Relaxed structures from a DFT study of NH2NH adsorbed on Ir(111) precovered with 2.9 CH2CHCH2 per nm²

They can include metastable forms and reference structures, such as a clean host or a free molecule. Learned potentials proposed many of the starting structures, and made any amorphous part.

A slab (C9H18Ir96N2), relaxed in rev-vdW-DF2 with the first 64 atoms held:
125
Lattice="10.9144 0 0 -5.4572 9.4522 0 0 0 27.5" pbc="T T F"
Ir 1.364 0.788 6
Ir 4.093 0.788 6
Ir 6.822 0.788 6
Ir 9.55 0.788 6
Ir 0 3.151 6
Ir 2.729 3.151 6
Ir 5.457 3.151 6
Ir 8.186 3.151 6
Ir -1.364 5.514 6
Ir 1.364 5.514 6
Ir 4.093 5.514 6
Ir 6.822 5.514 6
Ir -2.729 7.877 6
Ir 0 7.877 6
Ir 2.729 7.877 6
Ir 5.457 7.877 6
Ir 0 0 8.228
Ir 2.729 0 8.228
Ir 5.457 0 8.228
Ir 8.186 0 8.228
Ir -1.364 2.363 8.228
Ir 1.364 2.363 8.228
Ir 4.093 2.363 8.228
Ir 6.822 2.363 8.228
Ir -2.729 4.726 8.228
Ir 0 4.726 8.228
Ir 2.729 4.726 8.228
Ir 5.457 4.726 8.228
Ir -4.093 7.089 8.228
Ir -1.364 7.089 8.228
Ir 1.364 7.089 8.228
Ir 4.093 7.089 8.228
Ir 0 1.575 10.456
Ir 2.729 1.575 10.456
Ir 5.457 1.575 10.456
Ir 8.186 1.575 10.456
Ir -1.364 3.938 10.456
Ir 1.364 3.938 10.456
Ir 4.093 3.938 10.456
Ir 6.822 3.938 10.456
Ir -2.729 6.301 10.456
Ir 0 6.301 10.456
Ir 2.729 6.301 10.456
Ir 5.457 6.301 10.456
Ir -4.093 8.665 10.456
Ir -1.364 8.665 10.456
Ir 1.364 8.665 10.456
Ir 4.093 8.665 10.456
Ir 1.364 0.788 12.684
Ir 4.093 0.788 12.684
Ir 6.822 0.788 12.684
Ir 9.55 0.788 12.684
Ir 0 3.151 12.684
Ir 2.729 3.151 12.684
Ir 5.457 3.151 12.684
Ir 8.186 3.151 12.684
Ir -1.364 5.514 12.684
Ir 1.364 5.514 12.684
Ir 4.093 5.514 12.684
Ir 6.822 5.514 12.684
Ir -2.729 7.877 12.684
Ir 0 7.877 12.684
Ir 2.729 7.877 12.684
Ir 5.457 7.877 12.684
Ir 5.466 0.006 14.907
Ir 8.181 0.017 14.935
Ir 1.381 2.344 14.912
Ir -1.356 2.359 14.878
Ir 4.097 2.364 14.931
Ir 6.815 2.366 14.902
Ir -2.718 4.73 14.899
Ir 0.001 4.718 14.938
Ir 2.735 4.731 14.9
Ir 5.456 4.729 14.906
Ir -4.085 7.079 14.928
Ir -1.353 7.08 14.911
Ir 1.369 7.09 14.931
Ir 4.092 7.085 14.895
Ir -5.435 9.444 14.903
Ir -2.71 9.437 14.915
Ir 1.416 3.902 17.039
Ir 6.83 3.973 17.026
Ir -1.304 8.639 17.034
Ir 4.116 8.668 17.024
Ir 0.069 1.533 17.1
Ir 8.205 1.589 17.138
Ir -1.343 3.911 17.131
Ir 2.753 1.53 17.171
Ir 5.459 1.591 17.182
Ir 4.12 3.962 17.162
Ir -2.684 6.296 17.158
Ir 0.014 6.253 17.16
Ir 2.726 6.312 17.168
Ir 5.43 6.314 17.158
Ir -4.069 8.623 17.176
Ir 1.395 8.695 17.164
N 9.102 2.628 18.744
N -0.597 1.919 19.116
C 3.352 1.371 19.206
C 4.696 2.025 19.18
C 4.595 3.515 19.194
C 0.647 6.056 19.186
C 1.971 6.748 19.168
C -2.84 6.903 19.192
C 5.599 6.928 19.193
C -4.07 7.752 19.169
C 1.814 8.237 19.2
H 3.384 0.325 19.541
H 5.533 4.004 19.495
H 0.724 4.998 19.487
H -1.942 7.453 19.51
H 4.711 7.49 19.517
H 2.716 8.765 19.546
H 10.098 1.064 19.646
H 0.04 2.534 19.643
H 8.569 2.945 19.565
H 5.466 1.579 19.836
H 2.604 1.931 19.799
H 3.755 3.911 19.794
H -2.939 5.979 19.79
H 5.686 6.004 19.791
H 2.754 6.323 19.821
H -0.12 6.56 19.799
H -4.056 8.637 19.834
H 0.94 8.583 19.781

A slab (C9H18Ir96N2), relaxed in rev-vdW-DF2 with the first 64 atoms held:
125
Lattice="10.9144 0 0 -5.4572 9.4522 0 0 0 27.5" pbc="T T F"
Ir 1.364 0.788 6
Ir 4.093 0.788 6
Ir 6.822 0.788 6
Ir 9.55 0.788 6
Ir 0 3.151 6
Ir 2.729 3.151 6
Ir 5.457 3.151 6
Ir 8.186 3.151 6
Ir -1.364 5.514 6
Ir 1.364 5.514 6
Ir 4.093 5.514 6
Ir 6.822 5.514 6
Ir -2.729 7.877 6
Ir 0 7.877 6
Ir 2.729 7.877 6
Ir 5.457 7.877 6
Ir 0 0 8.228
Ir 2.729 0 8.228
Ir 5.457 0 8.228
Ir 8.186 0 8.228
Ir -1.364 2.363 8.228
Ir 1.364 2.363 8.228
Ir 4.093 2.363 8.228
Ir 6.822 2.363 8.228
Ir -2.729 4.726 8.228
Ir 0 4.726 8.228
Ir 2.729 4.726 8.228
Ir 5.457 4.726 8.228
Ir -4.093 7.089 8.228
Ir -1.364 7.089 8.228
Ir 1.364 7.089 8.228
Ir 4.093 7.089 8.228
Ir 0 1.575 10.456
Ir 2.729 1.575 10.456
Ir 5.457 1.575 10.456
Ir 8.186 1.575 10.456
Ir -1.364 3.938 10.456
Ir 1.364 3.938 10.456
Ir 4.093 3.938 10.456
Ir 6.822 3.938 10.456
Ir -2.729 6.301 10.456
Ir 0 6.301 10.456
Ir 2.729 6.301 10.456
Ir 5.457 6.301 10.456
Ir -4.093 8.665 10.456
Ir -1.364 8.665 10.456
Ir 1.364 8.665 10.456
Ir 4.093 8.665 10.456
Ir 1.364 0.788 12.684
Ir 4.093 0.788 12.684
Ir 6.822 0.788 12.684
Ir 9.55 0.788 12.684
Ir 0 3.151 12.684
Ir 2.729 3.151 12.684
Ir 5.457 3.151 12.684
Ir 8.186 3.151 12.684
Ir -1.364 5.514 12.684
Ir 1.364 5.514 12.684
Ir 4.093 5.514 12.684
Ir 6.822 5.514 12.684
Ir -2.729 7.877 12.684
Ir 0 7.877 12.684
Ir 2.729 7.877 12.684
Ir 5.457 7.877 12.684
Ir 4.081 2.349 14.896
Ir -1.35 2.372 14.891
Ir 1.377 2.362 14.909
Ir 6.826 2.361 14.884
Ir -2.722 4.728 14.926
Ir 0.014 4.721 14.917
Ir 5.459 4.728 14.899
Ir -4.086 7.105 14.891
Ir -1.356 7.104 14.883
Ir 1.375 7.083 14.891
Ir 4.096 7.089 14.886
Ir -2.723 9.449 14.913
Ir 2.733 9.441 14.924
Ir 5.453 9.442 14.934
Ir 5.476 0.009 14.965
Ir 2.732 4.701 14.967
Ir -0.019 1.581 17.028
Ir 8.21 1.595 17.048
Ir -0.013 6.327 17.041
Ir 2.715 1.525 17.147
Ir 5.464 1.61 17.108
Ir 4.096 3.921 17.138
Ir 6.886 3.978 17.093
Ir -2.719 6.332 17.054
Ir 2.754 6.278 17.055
Ir 5.482 6.311 17.052
Ir -1.358 3.963 17.164
Ir -4.107 8.654 17.158
Ir -1.327 8.652 17.174
Ir 1.36 8.675 17.175
Ir 4.117 8.67 17.189
Ir 1.372 3.955 17.32
N 5.035 2.908 18.735
N 6.241 3.618 19.109
C 2.731 0.676 19.156
C 2.768 7.878 19.243
C -3.952 9.283 19.182
C -1.511 9.263 19.201
C 0.376 3.449 19.305
C -1.022 3.92 19.266
H 2.803 6.776 19.308
C 1.485 8.517 19.306
C 4.017 8.571 19.328
C 1.507 4.306 19.437
H 4.846 0.331 19.546
H 0.61 0.378 19.496
H 0.523 2.386 19.52
H 4.505 2.575 19.554
H 6.882 3.016 19.645
H 6.023 4.491 19.61
H -1.713 3.2 19.731
H -1.16 4.931 19.674
H 1.313 5.349 19.707
H 0.662 7.888 19.66
H 4.858 7.976 19.691
H 6.951 0.068 19.753
H 9.421 0.129 19.751
H 2.434 3.898 19.85
H -1.654 8.337 19.788
H -3.846 8.366 19.79
H 2.718 1.542 19.852

A slab (C9H18Ir96N2), relaxed in rev-vdW-DF2 with the first 64 atoms held:
125
Lattice="10.9144 0 0 -5.4572 9.4522 0 0 0 27.5" pbc="T T F"
Ir 1.364 0.788 6
Ir 4.093 0.788 6
Ir 6.822 0.788 6
Ir 9.55 0.788 6
Ir 0 3.151 6
Ir 2.729 3.151 6
Ir 5.457 3.151 6
Ir 8.186 3.151 6
Ir -1.364 5.514 6
Ir 1.364 5.514 6
Ir 4.093 5.514 6
Ir 6.822 5.514 6
Ir -2.729 7.877 6
Ir 0 7.877 6
Ir 2.729 7.877 6
Ir 5.457 7.877 6
Ir 0 0 8.228
Ir 2.729 0 8.228
Ir 5.457 0 8.228
Ir 8.186 0 8.228
Ir -1.364 2.363 8.228
Ir 1.364 2.363 8.228
Ir 4.093 2.363 8.228
Ir 6.822 2.363 8.228
Ir -2.729 4.726 8.228
Ir 0 4.726 8.228
Ir 2.729 4.726 8.228
Ir 5.457 4.726 8.228
Ir -4.093 7.089 8.228
Ir -1.364 7.089 8.228
Ir 1.364 7.089 8.228
Ir 4.093 7.089 8.228
Ir 0 1.575 10.456
Ir 2.729 1.575 10.456
Ir 5.457 1.575 10.456
Ir 8.186 1.575 10.456
Ir -1.364 3.938 10.456
Ir 1.364 3.938 10.456
Ir 4.093 3.938 10.456
Ir 6.822 3.938 10.456
Ir -2.729 6.301 10.456
Ir 0 6.301 10.456
Ir 2.729 6.301 10.456
Ir 5.457 6.301 10.456
Ir -4.093 8.665 10.456
Ir -1.364 8.665 10.456
Ir 1.364 8.665 10.456
Ir 4.093 8.665 10.456
Ir 1.364 0.788 12.684
Ir 4.093 0.788 12.684
Ir 6.822 0.788 12.684
Ir 9.55 0.788 12.684
Ir 0 3.151 12.684
Ir 2.729 3.151 12.684
Ir 5.457 3.151 12.684
Ir 8.186 3.151 12.684
Ir -1.364 5.514 12.684
Ir 1.364 5.514 12.684
Ir 4.093 5.514 12.684
Ir 6.822 5.514 12.684
Ir -2.729 7.877 12.684
Ir 0 7.877 12.684
Ir 2.729 7.877 12.684
Ir 5.457 7.877 12.684
Ir 5.469 0.004 14.932
Ir -1.338 2.36 14.881
Ir 1.379 2.362 14.924
Ir 4.091 2.353 14.896
Ir 6.835 2.354 14.904
Ir -2.73 4.728 14.92
Ir 0.019 4.733 14.901
Ir 5.453 4.731 14.906
Ir -1.354 7.084 14.922
Ir 1.37 7.074 14.916
Ir 4.095 7.08 14.931
Ir 6.819 7.077 14.905
Ir -5.439 9.443 14.91
Ir -2.716 9.443 14.906
Ir 2.745 9.433 14.891
Ir 2.75 4.714 14.952
Ir -1.358 3.904 17.025
Ir -4.049 8.619 17.027
Ir 1.422 8.672 17.048
Ir 2.713 1.514 17.139
Ir 8.238 1.549 17.061
Ir 5.47 1.554 17.132
Ir 4.097 3.869 17.111
Ir 6.881 3.945 17.088
Ir 0.012 1.577 17.174
Ir 1.329 3.954 17.155
Ir -2.727 6.274 17.156
Ir -0.01 6.301 17.17
Ir 2.729 6.267 17.163
Ir 5.439 6.315 17.183
Ir -1.316 8.668 17.15
Ir 4.129 8.691 17.17
N 5.04 2.862 18.727
N 6.253 3.566 19.098
C 2.105 1.337 19.171
C 0.769 2.007 19.163
C 0.896 3.495 19.194
C -2.133 6.123 19.195
C 3.304 6.151 19.21
C -0.767 6.737 19.168
C 4.669 6.766 19.178
C -0.83 8.229 19.182
C 4.595 8.259 19.199
H 2.058 0.282 19.479
H 4.509 2.537 19.548
H -0.018 4.001 19.537
H -2.13 5.074 19.532
H 0.118 8.701 19.484
H 5.532 8.736 19.516
H 6.898 2.945 19.606
H 6.043 4.421 19.633
H 3.296 5.112 19.564
H -0.004 1.571 19.82
H 2.838 1.855 19.823
H 1.758 3.855 19.782
H -0.005 6.272 19.819
H -2.868 6.704 19.783
H 2.562 6.744 19.774
H -1.659 8.639 19.785
H 3.752 8.658 19.791
H 5.42 6.335 19.875

A slab (C9H18Ir96N2), relaxed in rev-vdW-DF2 with the first 64 atoms held:
125
Lattice="10.9144 0 0 -5.4572 9.4522 0 0 0 27.5" pbc="T T F"
Ir 1.364 0.788 6
Ir 4.093 0.788 6
Ir 6.822 0.788 6
Ir 9.55 0.788 6
Ir 0 3.151 6
Ir 2.729 3.151 6
Ir 5.457 3.151 6
Ir 8.186 3.151 6
Ir -1.364 5.514 6
Ir 1.364 5.514 6
Ir 4.093 5.514 6
Ir 6.822 5.514 6
Ir -2.729 7.877 6
Ir 0 7.877 6
Ir 2.729 7.877 6
Ir 5.457 7.877 6
Ir 0 0 8.228
Ir 2.729 0 8.228
Ir 5.457 0 8.228
Ir 8.186 0 8.228
Ir -1.364 2.363 8.228
Ir 1.364 2.363 8.228
Ir 4.093 2.363 8.228
Ir 6.822 2.363 8.228
Ir -2.729 4.726 8.228
Ir 0 4.726 8.228
Ir 2.729 4.726 8.228
Ir 5.457 4.726 8.228
Ir -4.093 7.089 8.228
Ir -1.364 7.089 8.228
Ir 1.364 7.089 8.228
Ir 4.093 7.089 8.228
Ir 0 1.575 10.456
Ir 2.729 1.575 10.456
Ir 5.457 1.575 10.456
Ir 8.186 1.575 10.456
Ir -1.364 3.938 10.456
Ir 1.364 3.938 10.456
Ir 4.093 3.938 10.456
Ir 6.822 3.938 10.456
Ir -2.729 6.301 10.456
Ir 0 6.301 10.456
Ir 2.729 6.301 10.456
Ir 5.457 6.301 10.456
Ir -4.093 8.665 10.456
Ir -1.364 8.665 10.456
Ir 1.364 8.665 10.456
Ir 4.093 8.665 10.456
Ir 1.364 0.788 12.684
Ir 4.093 0.788 12.684
Ir 6.822 0.788 12.684
Ir 9.55 0.788 12.684
Ir 0 3.151 12.684
Ir 2.729 3.151 12.684
Ir 5.457 3.151 12.684
Ir 8.186 3.151 12.684
Ir -1.364 5.514 12.684
Ir 1.364 5.514 12.684
Ir 4.093 5.514 12.684
Ir 6.822 5.514 12.684
Ir -2.729 7.877 12.684
Ir 0 7.877 12.684
Ir 2.729 7.877 12.684
Ir 5.457 7.877 12.684
Ir 6.838 2.348 14.904
Ir 1.362 2.387 14.9
Ir 4.097 2.363 14.872
Ir 9.547 2.352 14.889
Ir -2.733 4.741 14.949
Ir 0.012 4.73 14.901
Ir 5.466 4.731 14.896
Ir -4.085 7.078 14.89
Ir -1.353 7.087 14.912
Ir 1.386 7.093 14.926
Ir 4.082 7.092 14.921
Ir -2.715 9.439 14.891
Ir 2.727 9.441 14.915
Ir 5.456 9.44 14.899
Ir 5.476 0.005 14.951
Ir 2.739 4.726 14.953
Ir 0.018 1.583 17.035
Ir 2.692 1.55 17.03
Ir 0.001 6.293 17.043
Ir -4.101 8.666 17.037
Ir 5.403 1.577 17.098
Ir -1.353 3.915 17.058
Ir 4.103 3.898 17.101
Ir 6.877 3.946 17.101
Ir 5.468 6.305 17.055
Ir -1.356 8.662 17.145
Ir 8.232 1.544 17.175
Ir 2.77 6.286 17.167
Ir 1.349 8.687 17.165
Ir 4.147 8.663 17.164
Ir 1.341 3.928 17.302
Ir -2.728 6.293 17.311
N 4.983 2.856 18.722
N 6.2 3.54 19.107
C 8.265 0.684 19.168
C -1.573 8.42 19.248
C 1.557 9.313 19.199
C 4.036 9.277 19.196
C 1.433 4.977 19.288
C 2.62 5.852 19.251
C -2.708 7.49 19.283
C 1.453 3.557 19.422
C -2.573 6.077 19.437
H 6.13 0.423 19.529
H 10.398 0.376 19.497
H 4.446 2.53 19.539
H 0.481 5.485 19.491
H -3.701 7.924 19.46
H 6.833 2.918 19.631
H 5.978 4.39 19.643
H 3.535 5.353 19.601
H 2.389 3.07 19.713
H -1.602 5.681 19.749
H -0.653 7.994 19.669
H -1.806 9.397 19.694
H 0.557 3.048 19.787
H 2.473 6.795 19.79
H 1.644 8.4 19.812
H 3.937 8.364 19.809
H 8.303 1.555 19.856
H 7.496 5.542 19.875

A slab (C9H18Ir96N2), relaxed in rev-vdW-DF2 with the first 64 atoms held:
125
Lattice="10.9144 0 0 -5.4572 9.4522 0 0 0 27.5" pbc="T T F"
Ir 1.364 0.788 6
Ir 4.093 0.788 6
Ir 6.822 0.788 6
Ir 9.55 0.788 6
Ir 0 3.151 6
Ir 2.729 3.151 6
Ir 5.457 3.151 6
Ir 8.186 3.151 6
Ir -1.364 5.514 6
Ir 1.364 5.514 6
Ir 4.093 5.514 6
Ir 6.822 5.514 6
Ir -2.729 7.877 6
Ir 0 7.877 6
Ir 2.729 7.877 6
Ir 5.457 7.877 6
Ir 0 0 8.228
Ir 2.729 0 8.228
Ir 5.457 0 8.228
Ir 8.186 0 8.228
Ir -1.364 2.363 8.228
Ir 1.364 2.363 8.228
Ir 4.093 2.363 8.228
Ir 6.822 2.363 8.228
Ir -2.729 4.726 8.228
Ir 0 4.726 8.228
Ir 2.729 4.726 8.228
Ir 5.457 4.726 8.228
Ir -4.093 7.089 8.228
Ir -1.364 7.089 8.228
Ir 1.364 7.089 8.228
Ir 4.093 7.089 8.228
Ir 0 1.575 10.456
Ir 2.729 1.575 10.456
Ir 5.457 1.575 10.456
Ir 8.186 1.575 10.456
Ir -1.364 3.938 10.456
Ir 1.364 3.938 10.456
Ir 4.093 3.938 10.456
Ir 6.822 3.938 10.456
Ir -2.729 6.301 10.456
Ir 0 6.301 10.456
Ir 2.729 6.301 10.456
Ir 5.457 6.301 10.456
Ir -4.093 8.665 10.456
Ir -1.364 8.665 10.456
Ir 1.364 8.665 10.456
Ir 4.093 8.665 10.456
Ir 1.364 0.788 12.684
Ir 4.093 0.788 12.684
Ir 6.822 0.788 12.684
Ir 9.55 0.788 12.684
Ir 0 3.151 12.684
Ir 2.729 3.151 12.684
Ir 5.457 3.151 12.684
Ir 8.186 3.151 12.684
Ir -1.364 5.514 12.684
Ir 1.364 5.514 12.684
Ir 4.093 5.514 12.684
Ir 6.822 5.514 12.684
Ir -2.729 7.877 12.684
Ir 0 7.877 12.684
Ir 2.729 7.877 12.684
Ir 5.457 7.877 12.684
Ir 8.187 0.001 14.93
Ir 6.839 2.349 14.91
Ir -1.362 2.359 14.913
Ir 1.362 2.364 14.882
Ir 4.11 2.354 14.878
Ir -2.719 4.723 14.922
Ir 0.008 4.726 14.915
Ir 2.746 4.713 14.927
Ir 5.469 4.732 14.901
Ir -4.086 7.109 14.895
Ir -1.348 7.093 14.9
Ir 1.364 7.083 14.911
Ir 4.092 7.109 14.883
Ir -5.449 9.444 14.936
Ir -2.723 9.438 14.928
Ir 5.471 0.004 14.961
Ir 0.037 1.607 17.042
Ir 2.703 1.593 17.036
Ir -2.743 6.306 17.026
Ir 2.778 6.291 17.034
Ir 5.438 1.582 17.122
Ir 8.233 1.582 17.149
Ir 4.099 3.925 17.134
Ir -1.372 3.951 17.147
Ir 6.865 3.978 17.09
Ir 5.451 6.337 17.061
Ir 1.364 8.621 17.141
Ir 1.407 3.933 17.159
Ir 0.012 6.269 17.172
Ir -1.346 8.671 17.151
Ir 4.067 8.652 17.197
Ir -4.101 8.677 17.304
N 5.01 2.899 18.735
N 6.217 3.622 19.098
C 8.683 1.14 19.185
C -1.218 4.532 19.188
C 1.252 4.526 19.196
C 0.019 5.374 19.164
C 1.875 8.519 19.199
C 3.248 9.1 19.178
C -3.025 8.188 19.302
C -1.655 8.71 19.253
C -4.201 8.978 19.436
H 9.642 1.585 19.49
H -2.112 5.085 19.52
H 2.153 5.071 19.517
H -3.125 7.111 19.49
H 3.883 0.291 19.623
H 4.462 2.615 19.559
H 6.864 3.028 19.638
H 5.984 4.49 19.6
H 1.845 7.487 19.571
H 1.37 0.582 19.702
H -0.919 8.057 19.736
H 1.14 9.14 19.739
H 7.879 1.539 19.842
H -1.112 3.609 19.783
H 1.141 3.6 19.789
H 0.024 6.254 19.834
H 5.827 8.496 19.851
H 3.967 8.615 19.859

A slab (C9H15Ir96), relaxed in rev-vdW-DF2 with the first 64 atoms held:
120
Lattice="10.9144 0 0 -5.4572 9.4522 0 0 0 27.5" pbc="T T F"
Ir 1.364 0.788 6
Ir 4.093 0.788 6
Ir 6.822 0.788 6
Ir 9.55 0.788 6
Ir 0 3.151 6
Ir 2.729 3.151 6
Ir 5.457 3.151 6
Ir 8.186 3.151 6
Ir -1.364 5.514 6
Ir 1.364 5.514 6
Ir 4.093 5.514 6
Ir 6.822 5.514 6
Ir -2.729 7.877 6
Ir 0 7.877 6
Ir 2.729 7.877 6
Ir 5.457 7.877 6
Ir 0 0 8.228
Ir 2.729 0 8.228
Ir 5.457 0 8.228
Ir 8.186 0 8.228
Ir -1.364 2.363 8.228
Ir 1.364 2.363 8.228
Ir 4.093 2.363 8.228
Ir 6.822 2.363 8.228
Ir -2.729 4.726 8.228
Ir 0 4.726 8.228
Ir 2.729 4.726 8.228
Ir 5.457 4.726 8.228
Ir -4.093 7.089 8.228
Ir -1.364 7.089 8.228
Ir 1.364 7.089 8.228
Ir 4.093 7.089 8.228
Ir 0 1.575 10.456
Ir 2.729 1.575 10.456
Ir 5.457 1.575 10.456
Ir 8.186 1.575 10.456
Ir -1.364 3.938 10.456
Ir 1.364 3.938 10.456
Ir 4.093 3.938 10.456
Ir 6.822 3.938 10.456
Ir -2.729 6.301 10.456
Ir 0 6.301 10.456
Ir 2.729 6.301 10.456
Ir 5.457 6.301 10.456
Ir -4.093 8.665 10.456
Ir -1.364 8.665 10.456
Ir 1.364 8.665 10.456
Ir 4.093 8.665 10.456
Ir 1.364 0.788 12.684
Ir 4.093 0.788 12.684
Ir 6.822 0.788 12.684
Ir 9.55 0.788 12.684
Ir 0 3.151 12.684
Ir 2.729 3.151 12.684
Ir 5.457 3.151 12.684
Ir 8.186 3.151 12.684
Ir -1.364 5.514 12.684
Ir 1.364 5.514 12.684
Ir 4.093 5.514 12.684
Ir 6.822 5.514 12.684
Ir -2.729 7.877 12.684
Ir 0 7.877 12.684
Ir 2.729 7.877 12.684
Ir 5.457 7.877 12.684
Ir -1.336 2.358 14.887
Ir 1.379 2.361 14.932
Ir 4.091 2.353 14.895
Ir 6.834 2.355 14.906
Ir -2.719 4.735 14.901
Ir 0.012 4.729 14.905
Ir 2.729 4.723 14.922
Ir 5.451 4.731 14.894
Ir -1.362 7.084 14.934
Ir 1.368 7.073 14.913
Ir 4.096 7.082 14.934
Ir 6.821 7.081 14.909
Ir -5.436 9.443 14.915
Ir -2.717 9.447 14.912
Ir 0.008 9.428 14.902
Ir 2.749 9.433 14.897
Ir -1.38 3.901 17.032
Ir 4.116 3.89 17.049
Ir -4.044 8.629 17.037
Ir 1.422 8.669 17.047
Ir 5.493 1.574 17.067
Ir 8.208 1.567 17.067
Ir 6.815 3.914 17.072
Ir 2.766 1.54 17.162
Ir 0.022 1.575 17.176
Ir 1.338 3.952 17.157
Ir -2.74 6.252 17.165
Ir -0.011 6.297 17.166
Ir 2.728 6.263 17.16
Ir 5.45 6.281 17.185
Ir -1.307 8.68 17.157
Ir 4.134 8.69 17.172
C 2.145 1.363 19.193
C 0.805 2.014 19.169
C 0.897 3.501 19.196
C -2.125 6.123 19.203
C 3.338 6.095 19.199
C -0.762 6.737 19.168
C 4.675 6.75 19.18
C -0.811 8.228 19.185
C 4.585 8.237 19.205
H 2.11 0.31 19.508
H -0.031 3.986 19.529
H 3.382 5.044 19.515
H 0.139 8.695 19.488
H 5.513 8.724 19.536
H -2.138 5.08 19.551
H 0.022 1.561 19.803
H 2.907 1.903 19.781
H 1.751 3.885 19.778
H 0.006 6.265 19.806
H 5.455 6.292 19.812
H 2.572 6.639 19.778
H -2.865 6.713 19.771
H -1.637 8.647 19.785
H 3.728 8.63 19.778
